Computed values

compound	space group	theory	electronic density of states near the Fermi level (within about 0.2 eV) [states/eV per atom]
Ti4AgInN2	P-6m2	DFT (LDA)	0.570